Calculated properties

We ran PW91 on pyrite-type CdSe2 in Pa-3 and found that its calculated widest gap near the Fermi level is 0.613 eV and its calculated gap between filled and empty levels is 0.613 eV.
We ran WC on the (0001) surface of beta-Ge3N4 in P63/m (6.2 Å film) and found that its ionization energy is 6.11 eV.
We ran LAK on phosphorus at the antimony position (PSb) in aluminium antimonide (1 out of 16) and found that its calculated widest gap near the Fermi level is 1.645 eV and its calculated gap between filled and empty levels is 1.645 eV. In experiments on undoped AlSb (zincblende, F-43m), the band gap is 1.6 eV (0 K).
When W$_3$Al in #71 is calculated with r²SCAN, the volume is 15.6 Å³ per atom.
When LuScTa$_2$O$_8$ in #5 is calculated with HSEsol, the calculated widest gap near the Fermi level is 5.403 eV and the calculated gap between filled and empty levels is 5.403 eV.
When Hg$_2$PbSnS$_4$ in #65 is calculated with PBEsol, the volume is 22.2 Å³ per atom.
When ditantalum pentoxide in #65 (ε$_{biaxial}$ = +1.5%, strain plane (001)) is calculated with PBE, the calculated widest gap near the Fermi level is 2.183 eV and the calculated gap between filled and empty levels is 2.183 eV. Experiment gives unstrained Ta2O5 (phase not stated) a band gap of 3.9 eV.
When the (010) surface plane of W$_3$MoSi$_8$ in #65 (film 11.8 angstroms in thickness) is calculated with r²SCAN, the density of states within about 0.2 eV of the Fermi level is 0.349 states/eV per atom.
When the (100) surface plane of perovskite magnesium metagermanate in #62 (film 10.3 angstroms in thickness) is calculated with PBEsol, the electron affinity is 4.28 eV.
We ran PBEsol on arsenic at the silicon position (AsSi) in tantalum disilicide in #153 (1 out of 18) and found that its substitution energy is 0.59 eV.
We ran PBE on a neutral nitrogen monovacancy (VN) in willemite-II trisilicon tetranitride (28-atom supercell) and found that its net spin moment of the cell is 1 μB and its largest spin moment on one atom is 0.266 μB.
When a sheet of GaAlTe$_2$ in #156 (1 monolayer) is calculated with PET-MAD-S 1.6+D3(BJ) (machine-learned potential), the cleavage energy is 0.25 J/m².
When a sheet of titanium(IV) selenide is calculated with PBE, the work function is 5.23 eV.
When the (010) surface of CoNiB in Ima2 (9.8 Å film) is calculated with PBEsol, the density of states within about 0.2 eV of the Fermi level is 0.953 states/eV per atom and the largest spin moment on one atom is 1.298 μB.
When antimony at the sulfur position (SbS) in HfSTe in #187 (1 out of 8) is calculated with r2SCAN+rVV10 (remark: doubtful: it includes the strain energy of another functional's geometry), the substitution energy is 2.14 eV.
We ran revTPSS on a sheet of Zn$_2$NCl in #160 (thickness of 3 layers) (remark: doubtful: the k-mesh, or the interpolation on it, may be too coarse) and found that its work function is 3.37 eV.
When the (100) surface plane of HgZn$_2$S$_2$Se in #44 (film 3.9 angstroms in thickness) is calculated with HSE06@PBE, the ionization energy is 6.50 eV.
We ran HSE06@PBE on C substituting for Ge in SiGe in R-3m (1 in 14) and found that its calculated widest gap near the Fermi level is 1.046 eV and its calculated gap between filled and empty levels is 1.046 eV. In the lab, Si0.5Ge0.5 (alloy, amorphous) shows an optical gap of 1.45 eV (film, hydrogenated a-Si,Ge:H, about 50 at.% Ge, glow discharge, Tauc plot).
We ran PBE on La$_2$AlFeO$_6$ in #123 and found that its density is 6.799 g/cm³, its mean distance to the nearest neighbour is 2.057 Å, its mean distance from Al to its 6 nearest neighbours is 1.897 Å and its mean distance from Fe to its 6 nearest neighbours is 1.924 Å.
When Li$_4$Zn$_4$AsP$_3$ in #215 is calculated with PBE+D3(BJ) (remark: doubtful: it includes the strain energy of another functional's geometry), the energy of mixing from LiZnP and LiZnAs in the F-43m structure is 3.491 meV/atom.
We ran r²SCAN on Cd$_3$ZnSeTe$_3$ in #160 and found that its lattice constant a is 4.480 Å and its lattice constant c is 44.08 Å.
We ran GFN1-xTB (tight binding) on a neutral tungsten monovacancy (VW) in tungsten(IV) selenide in #194 (biaxial ε$_∥$ = -4.5% on (0001), 24 atoms/cell) and found that its calculated gap between filled and empty levels is 0.000 eV.
When the (11$\bar{2}$0) surface plane of CaGa$_2$ in #194 (film 9.0 angstroms in thickness) is calculated with revPBE (remark: doubtful: it includes the strain energy of another functional's geometry), the surface energy is 0.91 J/m².
When the (010) surface plane of CSi$_2$N$_4$ in #11 (film 6.9 angstroms in thickness) is calculated with HSE06@PBE, the calculated smallest direct gap is 2.177 eV.
When a sheet of Na2ReIBr5 is calculated with HSE06 (remark: doubtful: it includes the strain energy of another functional's geometry), the energy of mixing from Na2ReI6 and Na2ReBr6 as such sheets is 1.905 meV/atom.
We ran LDA on neutral calcium on the copper site (CaCu) in CaCuF$_4$ in #140 (24-atom cell, chemical potentials of the pure elements) (remark: doubtful: it includes the strain energy of another functional's geometry) and found that its formation energy is -8.60 eV.
We ran PBE on the (11$\bar{2}$0) surface plane of TaCo$_2$Cu in #156 (film 5.3 angstroms in thickness) and found that its work function is 3.98 eV.
We ran PBE on Al substituting for Zn (site 1 of 5) in Zn5Se2Te3 in Cm (1 in 15) and found that its lattice constant a is 7.415 Å, its lattice constant b is 4.271 Å, its lattice constant c is 17.45 Å, its mean distance from the doped site to its 4 nearest neighbours is 2.679 Å and its change in volume per atom is 1.472 %.
We ran SCAN on In2AlGa5As8 in Cm and found that its hole mass (harmonic mean over directions) is 0.071 m_e.
When a sheet of ZnCl2 in R-3m (3 layers) is calculated with LDA, the ionization energy is 7.97 eV.
When silicon at the aluminum position (SiAl) (site 1 of 2) in InGaAlP$_3$ in #156 (1 out of 6) is calculated with HSE06+D3(BJ), the calculated widest gap near the Fermi level is 1.569 eV, the calculated gap between filled and empty levels is 0.000 eV, the net spin moment of the cell is 1 μB and the largest spin moment on one atom is 0.074 μB.
When arsenic at the sulfur position (AsS) in Cd$_3$S$_2$Se in #139 (10% As-doped) is calculated with r²SCAN (remark: doubtful), the density of states within about 0.4 eV of the Fermi level is 0.183 states/eV per atom.